Computed values

r2SCAN gives the (001) surface of MoSb2O6 (space group P-1) (outermost layer 4 O, subsurface 4 Sb) a tensile surface stress averaged over directions of -0.2 N/m.
r2SCAN with HSE06 band edges predicts that La incorporated on the Ca sublattice (La_Ca) in Ca2Ge7O16 (space group P-4b2) (at the defect's most favorable μ limit) (remark: further charges may be stable) has a formation energy with Fermi level in mid gap of -0.59 eV.
r2SCAN+rVV10 gives the (010) surface of AlLaBa2Se5 (space group Cmc21) (outermost layer LaSe, subsurface Se) an outer atoms move out from slab middle (La) of -0.20 Å and an outer atoms move out from slab middle (Se) of 0.02 Å.
r2SCAN gives the (001) surface of CaS3O10 (space group P21/c) (outermost layer O (out of 3 O), subsurface O, S, O, 2 O (out of 3 O), SO, O, O, CaO2, 2 S, CaO2, O, O, SO, 3 O, O, S, O, O, S, O, 3 O, SO and 2 O) a filled surface states above valence top of 0.32 eV and a tensile surface stress averaged over directions of 0.4 N/m.
HSE06 gives Er incorporated on the Cd sublattice (Er_Cd) in SnCdCu2Te2S2 (space group Fmm2) (remark: 4f levels left out) a transition level above valence band (+1/0) of 0.56 eV and a transition level below conduction band (+1/0) of 0.00 eV.
r2SCAN predicts that a neutral vacancy on the Fe sublattice (V_Fe) in Al5Co6Fe (space group Cmmm) (Fe-rich regime) (remark: ends as Co on Fe's site beside a vacancy of Co) has a unrelaxed formation energy of 3.18 eV and a change of net moment of 1.2 μB.
r2SCAN+rVV10 with HSE06 band edges predicts that a vacancy on the Cd sublattice (V_Cd) in stannite CdCu2GeTe4 (at the defect's most favorable μ limit) (remark: further charges may be stable) has a formation energy with Fermi level in mid gap of 0.69 eV.
r2SCAN with HSE06 band edges predicts that a vacancy on the Ba sublattice (V_Ba) in Ga2BaGe2O8 (space group P21/c) has a transition level above valence band (-1/-2) of 2.29 eV and a transition level below conduction band (-1/-2) of 3.03 eV.
HSE06 predicts that the (0001) surface of CdNa4P2 (space group R-3m) (outermost layer Na, subsurface P, from the bulk band edges) has an electron affinity of 2.1 eV.
r2SCAN gives diffusion of interstitial P in MgO (space group Fm-3m) (rock-salt, -1 charge state) a migration barrier (in all three dimensions) of 1.27 eV.
r2SCAN+rVV10 predicts that V2P4S13 (space group P-1) has a layer thickness between outermost nuclei of 3.29 Å, a layer spacing in the crystal of 5.78 Å and a shortest contact between layers of 3.45 Å.
HSE06 predicts that Mn incorporated on the Sc sublattice (Mn_Sc) in ScAgBaSe3 (space group P21/m) has a transition level above valence band (0/-1) of 0.02 eV and a transition level below conduction band (0/-1) of 1.39 eV.
r2SCAN gives the (100) surface of SrSnGeO5 (space group C2/c) (ending in O over O and SrSnGeO) a surface energy of 0.7 J/m².
HSE06 predicts that a F–F defect pair (F_O–F_i) in baddeleyite (ZrO2) (remark: F_O–F_i can rearrange into a lower defect; F_i can rearrange into a lower defect) has a binding energy (positive if they attract) (Fermi level at mid-gap) of 0.66 eV and a binding energy (positive if they attract) (Fermi level at the conduction band's bottom) of 0.61 eV.
r2SCAN gives Ag3B5O9 (space group P212121) a theoretical band gap of 2.1 eV.
r2SCAN+rVV10 gives the (01-12) surface of gray As (space group R-3m) (outermost layer As, subsurface As) a surface energy of 0.4 J/m².
r2SCAN gives the (001) surface of LaRhSn2 (space group Cmcm) (ending in half a plane of LaSn2 over Sn) an outer atoms move out from slab middle (La) of -0.17 Å.
r2SCAN gives a random alloy of Y3In3WO12 (space group R-3) a mean nearest neighbour distances (Y–O) of 2.29 Å and a mean nearest neighbour distances (In–O) of 2.22 Å.
r2SCAN+U gives the (010) surface of FeZnF4 (space group Cmmm) (outermost layer F, subsurface ZnFeF2) a tensile surface stress averaged over directions of 0.6 N/m.
HSE06 gives the (110) surface of AlInCaS4 (space group Cmcm) (outermost layer InAl, subsurface S, from the bulk band edges) an electron affinity of 4.3 eV.
HSE06 gives the (10-10) surface of stillwellite-type LaSiBO5 (space group P31) (outermost layer O, subsurface O, LaSi (out of LaSiO) and O, from the bulk band edges) an ionization potential of 8.3 eV.
r2SCAN with HSE06 band edges predicts that a native Al interstitial (Al_i) in AlScN2 (space group Pmc21) (remark: further charges may be stable) has a zero phonon line (hole capture at charge +2) of 3.00 eV, a relaxation energy (hole capture at charge +2) of 0.66 eV, a mean phonon energy (hole capture at charge +2) of 66 meV, a lower bound on the Huang Rhys factor (hole capture at charge +2) of 9.9, a classical barrier to nonradiative capture (hole capture at charge +2) of 2.07 eV and an emission peak if radiative (hole capture at charge +2) of 2.34 eV.
r2SCAN gives the (001) surface of HfGeSe (space group P4/nmm) (outermost layer Se, subsurface Hf) a work function of 4.7 eV.
r2SCAN gives the (110) surface of Zr2CO (space group C2/c) (outermost layer ZrO, subsurface O) a surface energy of 1.6 J/m².